With r²SCAN+rVV10, we obtain for Zn₃TeS₂ in Cc a magnetic moment per atom of 0.00 Bohr magnetons per atom.
Calculations on Ca2Sn3O8 in C2/m with r²SCAN+rVV10 yield a magnetic moment per atom of 0.00 Bohr magnetons per atom.
Calculations on Ba₃SbAs in P2₁/c with r²SCAN+rVV10 yield a magnetic moment per atom of 0.00 Bohr magnetons per atom.
Calculations on rock-salt protactinium carbide with DFT-r2SCAN yield a magnetic moment per atom of 0.00 Bohr magnetons per atom.
With DFT-r2SCAN, we obtain for Sr₂Pt₈As in Amm2 a magnetic moment per atom of 0.00 Bohr magnetons per atom.
With DFT-r2SCAN, we obtain for LaRu3B2 in P6/mmm a magnetic moment per atom of 0.00 Bohr magnetons per atom.
With DFT-r2SCAN, we obtain for Mo₃Ni₃C in Fd3̄m (remark: the magnetic order is undecided) a magnetic moment per atom of 0.10 Bohr magnetons per atom.
Calculations on CuAlSnSe4 in I-4 with r²SCAN+rVV10 yield a magnetic moment per atom of 0.00 Bohr magnetons per atom.
Calculations on MnZr₂N₃ in C2/m with DFT-r2SCAN yield a magnetic moment per atom of 0.00 Bohr magnetons per atom.
Calculations on Mg₅Se₄S in Immm with DFT-HSE06 yield a magnetic moment per atom of 0.00 Bohr magnetons per atom.
With DFT-r2SCAN, we obtain for BaSeO₃ (barium selenite) in P2₁/m a magnetic moment per atom of 0.00 Bohr magnetons per atom.
Calculations on Hg₈Bi in I4/mmm with DFT-r2SCAN yield a magnetic moment per atom of 0.00 Bohr magnetons per atom.